First-principles data

At the r²SCAN level, Al2 Bi1 Mn3 in P4/nmm shows a total magnetic moment per atom of 0.00 μ_B/atom.

At the r²SCAN level, Ba1 Cd2 N4 W1 in I-42m shows a total magnetic moment per atom of 0.00 μ_B/atom.

According to r2SCAN+rVV10, N3 Ta1 Ti1 in C2/m has a total magnetic moment per atom of 0.00 μ_B/atom.

According to r2SCAN+rVV10, Al1 N1 Pr3 in Pm-3m (remark: 4f moments left out) has a total magnetic moment per atom of 0.00 μ_B/atom.

At the r²SCAN level, HgAl4O7 in C2/c shows a total magnetic moment per atom of 0.00 μ_B/atom.

According to r2SCAN+rVV10, S35 Si18 in P1 has a total magnetic moment per atom of 0.00 μ_B/atom.

At the r²SCAN level, Sn1 Zr2 in Pnma shows a total magnetic moment per atom of 0.28 μ_B/atom.

At the r²SCAN level, Al20 Ga6 Na2 Ni1 O41 in C2/m shows a total magnetic moment per atom of 0.00 μ_B/atom.

According to HSE, cubic gadolinium pyrogermanate has a total magnetic moment per atom of 0.00 μ_B/atom.

At the GGA-PBEsol level, Li2Zr5N7 in I4/mmm shows a total magnetic moment per atom of 0.00 μ_B/atom.

At the r²SCAN level, Al1 Au1 Pd8 in P4/m (remark: the magnetic order is undecided) shows a total magnetic moment per atom of 0.05 μ_B/atom.

According to vdW-DF3-opt2, Nb2 S6 Ti1 in P63/mcm has a total magnetic moment per atom of 0.00 μ_B/atom.